Simulation summary

formula	symmetry	system	theory	remark	result
NaSr2Fe2N3	C2/c	-1.5% uniaxial strain along [100]	DFT (PBEsol)	-	volume 15.5 Å³/atom
CaSn2Se3	P-3m1	-	SevenNet-0 (machine-learned potential)	-	elastic constant C44 33.66 GPa; Poisson's ratio (Hill average) 0.309; longitudinal speed of sound in a polycrystal 3.917 km/s; transverse speed of sound in a polycrystal 2.060 km/s; elastic Debye temperature 227.0 K
CrRu2Pt6	C2/m	-	DFT (LDA)	not the ground state; doubtful: it includes the strain energy of another functional's geometry	formation energy 0.03 eV/atom
In5 Pd1	P4/mmm	+0.75% uniaxial strain along [110]	OFR2	-	calculated band gap 0.00 eV